ScIrSn [Imm2] was studied in PBE, where its volume equals 19.2 Å³/atom.
LaCo₂Si₃ [Cmcm] was studied in r²SCAN, where its shear modulus equals 82 GPa and its Young's modulus equals 210 GPa.
Within PBE, ThUCd6 [P-6m2] is found to have a largest atomic moment of 2.62 μB, a magnetisation of 0.00 T, a size of the spin polarisation at Fermi level of 0.0 % and a lead of parallel spins over the best other order of -79 meV per magnetic atom.
Within PBEsol, CaReO₃ [Pnma] is found to have a formation energy of -2.12 eV/atom.
Within r²SCAN, BaZnTl [P6₃/mmc] is found to have a magnetic moment of 0.20 μB/atom.
NaSbO₃ [Fd3̄m] was studied in PBEsol, where its density equals 4.70 g/cm³. In the lab, NaSbO3 (brizziite, R-3) shows a density of 4.82 g/cm³ (specific gravity).
LaOsI [P3̄m1] (compare: mixture) was studied in RPBE, where its volume in RPBE equals 37.91 Å³ per atom and its formation energy in RPBE equals -0.819 eV per atom.
Within r2SCAN+U, RbMnCl₃ [P6₃/mmc] is found to have a density of 3.01 g/cm³ and an energy above competing phases of 5 meV/atom. When RbMnCl3 (hexagonal, P63/mmc) is measured, the density is 3.11 g/cm³ (single crystal).
LiNi2SbO6 [R3] (double counting: following, kelvin: 600) was studied in PBEsol+DMFT at 600 K, where its magnetic ions' share of the states at the poorer edge of the gap by DMFT, taken as 0 if there is no gap or a wide band sets it equals 2 %.
Mg5Ir2Pt [P4/mmm] was studied in r²SCAN, where its volume equals 16.3 Å³/atom.
Cs₂AuP [Cmcm] was studied in HSE06, where its calculated least direct gap equals 1.37 eV.
KAlS₂ [I4̄m2] was studied in PBE, where its magnetic moment equals 0.00 μB/atom.
LaSc₂UO₆ [Pmc2₁] was studied in r2SCAN+U, where its volume equals 13.2 Å³/atom.
ordered Hf₀.₄Zr₀.₆O₂ [Imm2] was studied in HSE06, where its calculated least direct gap equals 5.59 eV.
Within r²SCAN, PdUO₄ [P2₁/c] is found to have a bulk modulus of 111 GPa.
BaFe₂Se₄ [I422] was studied in r²SCAN, where its volume equals 28.1 Å³/atom.